According to r2SCAN+rVV10, MoSe$_{4}$Ta$_{2}$Te$_{2}$ [P3m1, trigonal] (-3.6% uniaxial strain along [11-20], other dimensions held) has an electronic DOS in a window of about ±0.2 eV centered on the Fermi energy of 0.570 states/eV per atom, a strain energy of 15.05 meV/atom and a uniaxial tensile stress (negative in compression) of -5.792 GPa. According to HSE06 hybrid DFT, Ba$_{2}$IO$_{5}$ [C2, monoclinic] has an electronic DOS in a window of about ±0.2 eV centered on the Fermi energy of 0.424 states/eV per atom. At the HSE06 hybrid DFT level, Al$_{3}$InSe$_{4}$ (aluminum indium selenide) [Pm-3m, cubic] (+1.6% uniaxial strain along [110]) (remark: doubtful) shows an electronic DOS in a window of about ±0.2 eV centered on the Fermi energy of 0.349 states/eV per atom. At the HSE06 hybrid DFT level, Nb$_{4}$GaSi (niobium gallium silicide) [I422, tetragonal] shows a bulk modulus of 197 GPa.